Crystal, Symmetry, Case, Theory, Result
K2CuMn3F12, R-3m, -, PBE+U, volume 17 Å³/atom
B3AlP2Sb2, Amm2, +5.4% shear strain between [100] and [010], LAK, density of states within about 0.2 eV of the Fermi level 0.138 states/eV per atom
Ti2CuAl, P4/mmm, -, PBEsol, volume 15 Å³/atom
Hg4SSeTe2, "Pmm2, no. 25", -, PET-MAD-S 1.6 (machine-learned potential), volume 26 Å³/atom